Crystal; Symmetry; Functional; Remark; Mixing enthalpy with respect to Cm CsH2N and Cm KH2N [meV/atom]
K2CsH6N3; Cm; DFT (PBEsol); doubtful: the cell and its end members may not have kept one structure; 2.879
KCs2H6N3; Cm; DFT-LDA; doubtful: it includes the strain energy of another functional's geometry; 2.020